Computed values

crystal & symmetry & system & method & remark & result & lab value \\
\hline
K$_4$F$_3$Br & Pmmm & - & vdW-DF-cx & - & V/N 24.1 Å³/atom & - \\
Ti3Cr5 & Im-3m & - & PET-OMat-S (machine-learned potential) & - & longitudinal wave velocity of the polycrystalline aggregate 4.869 km s⁻¹; speed of sound (shear waves, polycrystal) 2.296 km s⁻¹; Debye temperature derived from elastic moduli 323.0 K & - \\
VMo2 & P21/m & - & rMS-RPBEl & - & near-Fermi-level density of states (DOS, window half-width ≈ 0.2 eV) 0.615 states/eV per atom & - \\
KFeF$_6$ & R-3 & - & MS1 & doubtful & electron effective mass m* 6.82 m₀ & - \\
LiAgAlInS4 & I-4 & - & PET-OMat-S (machine-learned potential) & without LO-TO splitting & maximum zone-center phonon frequency (no LO-TO splitting) 412 cm^-1 & - \\
Pd6CoPtNi4 & Amm2 & - & PET-OMat-S (machine-learned potential) & - & B$_0$ 172 GPa & - \\
AuCd$_2$InSe$_4$ & I-42m & - & DFT (r2SCAN) & - & V/N 28.2 Å³/atom & - \\
hexagonal U$_3$O$_8$ & - & - & TASK & - & maximum spin magnetic moment on a single atom 0.815 μ_B & - \\
Fe3CoNi8 & Cmmm & +1.5% biaxial strain in the (001) plane & PET-OMat-S (machine-learned potential) & - & V/N 11.1 Å³/atom & - \\
TaMoN & P4/nmm & - & hybrid DFT (HSE06) & doubtful: it includes the strain energy of another functional's geometry & formation energy -0.88 eV per atom & - \\
In2S2Te & R3m & - & HLE17 & - & near-Fermi-level density of states (DOS, window half-width ≈ 0.2 eV) 0.245 states/eV per atom & - \\
TaNb$_2$Mo$_3$ & I4/mmm & I4/mmm atomic arrangement with 56% mixed pairs & DFT (r2SCAN) & - & formation energy -0.15 eV per atom & - \\
Pt$_4$PdNi & Cmmm & - & MACE-MPA-0 (machine-learned potential) & without LO-TO splitting & maximum zone-center phonon frequency (no LO-TO splitting) 199 cm^-1 & - \\
BaGeAs$_2$O$_8$ & C2/m & - & DFT (r2SCAN) & - & E$_{onset}$ (α = 10 μm⁻¹) 5.225 eV; optical reflectivity at a wavelength of 589 nm 8.639 %; index of refraction at 589 nm 1.833; Im(ñ) at 589 nm 0.000; index of refraction at 193 nm 2.168; Im(ñ) at 193 nm 0.451 & - \\
Mg$_2$HfZrRh$_2$Ga$_2$ & P-4m2 & P-4m2 atomic arrangement with 33% mixed pairs & hybrid DFT (HSE06) & - & computed bandgap energy 0.00 eV & - \\
La3RhTe2 & I4/mmm & on the lattice of La3RhSe2 & HSEsol+SOC & - & computed bandgap energy 0.00 eV & - \\
SbBSe & R-3m & - & HISS & - & computed bandgap energy 0.00 eV & - \\
2H-MoTe2 & P63/mmc & +4.5% shear strain between [1-100] and [0001] & hybrid DFT (HSE06) & - & computed bandgap energy 1.18 eV & unstrained MoTe2 (2H, P63/mmc): band gap = 1.0 eV \\
C$_8$H$_6$S$_2$ & P2$_1$/c & - & DFT (PBEsol) & doubtful: it includes the strain energy of another functional's geometry & formation energy 0.05 eV per atom & - \\
CaB$_2$S$_4$ & I4/m & - & DFT (PBEsol) & - & computed bandgap energy 2.57 eV & - \\
MgSc$_2$SiO$_6$ & R-3 & - & GW (G₀W₀@r2SCAN) & - & computed bandgap energy 7.23 eV & - \\
Ti$_4$WCo & Cmmm & - & DFT (r2SCAN) & - & Debye temperature derived from elastic moduli 334.5 K & - \\
CoGaO$_3$ & P6$_3$/mmc & - & DFT (r2SCAN) & - & E$_{onset}$ (α = 10 μm⁻¹) 2.041 eV; optical reflectivity at a wavelength of 589 nm 29.37 %; index of refraction at 589 nm 3.216; Im(ñ) at 589 nm 0.664; index of refraction at 193 nm 1.334; Im(ñ) at 193 nm 1.151 & - \\
Sc5SeS4 & Immm & -0.5% uniaxial strain along [100] & PET-OMAD-S (machine-learned potential) & - & E$_{strain}$ 0.134 meV/atom; uniaxial stress (tension positive) -0.489 GPa & - \\